We ran DFT-r2SCAN on ZnAt₂ (I4̄2d) and found that its formation energy from the elements is -0.79 eV atom⁻¹.
We ran DFT-PBEsol on In₄AuPd (P4/mmm) and found that its bulk elastic modulus is 82 GPa.
We ran vdW-DF-C09 on Ti₃Te₄ (R3̄m) and found that its DOS near EF (about ±0.2 eV) is 1.200 states/eV per atom, its spin polarisation in the vicinity of the Fermi level is 74.32 % and its largest local magnetic moment (spin contribution) is 1.403 μB.
We ran MACE-MPA-0 (machine-learned potential) on Si2Ge3C (Imm2) (-0.5% biaxial strain in the (001) plane) and found that its mean atomic volume is 17.6 Å³ per atom.
We ran DFT-r2SCAN on AuPdAgZr (Pmmm) (in the ZrRhPdAu lattice) and found that its DOS near EF (about ±0.2 eV) is 1.275 states/eV per atom and its mean Fermi speed is 2.417 10⁵ m/s.
We ran DFT (LDA) on GaInS₂ (Pmn2₁) and found that its me* is 0.22 m0.
We ran PBEsol+DMFT on alpha-Ti (P63/mmc) and found that its maximum PM-phase persistent d-shell moment is 0.115 μB, its largest instantaneous d-shell magnetic moment is 1.677 μB and its m*/m_band is 1.205.
When Al₂InScN₄ (C2/m) is calculated with MACE-MPA-0 (machine-learned potential), the arithmetic mean of the Voigt and Reuss shear moduli is 126.4 GPa, the Hill Young's modulus EH is 315.2 GPa, the Poisson's ratio from the Hill-averaged bulk and shear moduli is 0.246, the longitudinal wave speed cL in a polycrystal is 8.322 km/s, the transverse acoustic velocity vT in polycrystalline form is 4.828 km/s and the Debye temperature from elastic wave velocities is 732.6 K.